{"formula": "TiTaWRe", "sg": "F-43m", "xc": "r²SCAN, with independent particles", "imaginary part of the film's refractive index at 365 nm": 2.67, "film n at 365 nm": 3.39}
{"formula": "sodium metatantalate (NaTaO3)", "sg": "R3c", "xc": "DFT-r2SCAN", "electronic contribution to the dielectric constant": 4.60, "lowest optical phonon frequency at Γ [cm-1]": 77, "highest zone-centre phonon wavenumber with the longitudinal-optical (LO) correction [cm-1]": 953, "mean polar phonon frequency [cm-1]": 107}